Hf$_{3}$Se$_{8}$V in R$\bar{3}$m by MN15-L -> spin polarisation near the Fermi level 81.02 %
KMgSbBr2Cl4 in C2 by SCAN+rVV10 -> electron effective mass 1.30 electron masses